Computed values

When a Ga atom (bonded to 5 O; 3.10 Å from the defect) at an O vacancy with one H 3.0 Å away (charge -1; as H on metal; the missing O was bonded to 3 Ga; the metals nearest to the vacant site are Ga at 1.4 Å, Ga at 1.7 Å, Ga at 2.2 Å, Ga at 3.5 Å and Ga at 3.5 Å) in In-Ga-O in the amorphous phase (In:Ga at. ratio 1:5) is calculated with r2SCAN (remark: such values missed their lab check; a learned potential made the glass; metals trap two of the electrons, and in HSE06 such forms are almost never as stable as charge +1; includes a lasting rearrangement of the glass), the quadrupole interaction constant C_Q of the ⁷¹Ga nucleus is 9.2 MHz and the electric-field-gradient (EFG) asymmetry η is 0.81.

When a Ga atom (bonded to 4 O and 1 H; to 5 O without the defect; 1.74 Å from the defect) at an O vacancy holding two H (charge 0; as two H on metals; the missing O was bonded to 3 Ga; nearest metals Ga at 1.7 Å, Ga at 1.9 Å, Ga at 2.1 Å, Zn at 2.9 Å and Ga at 3.0 Å) in Ga-Zn-O in the amorphous phase (Ga:Zn at. ratio 5:1) is calculated with r2SCAN (remark: such values missed their lab check; a learned potential made the glass; the sign means little, as η is near 1), the quadrupole interaction constant C_Q of the ⁷¹Ga nucleus is 20.8 MHz and the electric-field-gradient (EFG) asymmetry η is 0.93.

We ran LAK on r2SCAN geometries on a Ga atom (with a share of the trapped electrons; neighbours O at 1.85, 1.89 and 1.92 Å; nearest metal Ga at 2.41 Å; 5.18 Å from the defect) at interstitial H (charge -1; as a hydroxyl; nearest metals Ga at 2.4 Å, Ga at 2.6 Å, Ga at 2.8 Å, Ga at 2.8 Å and Ga at 2.9 Å) in amorphous Ga2O3 (remark: such values missed their lab check; a learned potential made the glass; metals trap two of the electrons) and found that its quadrupole interaction constant C_Q of the ⁷¹Ga nucleus is -23.1 MHz and its electric-field-gradient (EFG) asymmetry η is 0.74.

When a Ga atom (bonded to 4 O; 3.76 Å from the defect) at an O vacancy holding one H (charge -1; as H on metal; the missing O was bonded to 3 Ga; nearest metals Ga at 1.5 Å, Ga at 2.1 Å, Ga at 2.4 Å, Ga at 3.7 Å and Ga at 3.8 Å) in a-InGaZnO (In:Ga:Zn = 1:4:1) is calculated with r2SCAN (remark: such values missed their lab check; a learned potential made the glass; metals trap two of the electrons, and in HSE06 such forms are almost never as stable as charge +1), the quadrupole interaction constant C_Q of the ⁷¹Ga nucleus is -19.3 MHz and the electric-field-gradient (EFG) asymmetry η is 0.46.

We ran r2SCAN on a Ga atom (bonded to 5 O at 1.91 to 1.97 Å) in Ga-Zn-O in the amorphous phase (Ga:Zn at. ratio 2:1) (defect-free, quenched sample 4) (remark: such values missed their lab check; a learned potential made the glass; the sign means little, as η is near 1) and found that its quadrupole interaction constant C_Q of the ⁷¹Ga nucleus is -12.7 MHz and its electric-field-gradient (EFG) asymmetry η is 0.96.